GGA-PBEsol predicts that Zn3SnS2Se2 (Cmm2) has an atomic volume of 23 Å³/atom.

HSE gives SbGa3Se4Te2 (Cm) (uniaxial [100] strain of +1.6%, laterally clamped) a theoretical bandgap energy of 1.4 eV.

MEAM (force field) gives NiCoMn5 (R3m) (remark: without LO-TO splitting) a top zone-centre optical mode of 267 cm-1.

RPA@r2SCAN gives 2H-NbS2 (P63/mmc) a ΔE relative to R3m of -0.03 meV per atom.

GGA-PBEsol predicts that Ir3RbO6 (C2/m) has a DOS within ~0.2 eV of EF of 0.755 states/eV per atom.

r²SCAN gives SnIr2Cr (Fm-3m) an atomic volume of 16 Å³/atom.

HSE predicts that TiCu2Al (P63/mmc) (remark: doubtful: it includes the strain energy of another functional's geometry) has an E_form of -0.2 eV per atom.

SCAN+rVV10 predicts that ZnRh2Fe (P4/mmm) has a theoretical bandgap energy of 0.0 eV.

r²SCAN gives CdCu2Sc3 (P4/mmm) a DOS within ~0.2 eV of EF of 0.636 states/eV per atom, a G_Hill of 43.17 GPa, a modulus of elasticity (Hill average) of 110.9 GPa, an elastic tensor component C11 of 131.1 GPa, an elastic tensor component C12 of 60.00 GPa and an elastic tensor component C13 of 68.50 GPa.

optPBE-vdW gives AlPt2 (Pnma) (+2.4% biaxial strain parallel to (010), zero out-of-plane strain) a DOS within ~0.4 eV of EF of 0.378 states/eV per atom.

GGA-PBEsol predicts that Ni3SbI3 (Pm) (remark: without LO-TO splitting) has a top zone-centre optical mode of 239 cm-1.

GGA-PBEsol gives AgBaNaGeS4 (I-4) (lattice fixed to that of NaBaAgSnS4) a direction-averaged hole mass mh (harmonic mean) of 1.452 m₀, a G_Hill of 14.65 GPa, a modulus of elasticity (Hill average) of 38.34 GPa, an elastic tensor component C11 of 59.57 GPa and an elastic tensor component C12 of 26.51 GPa.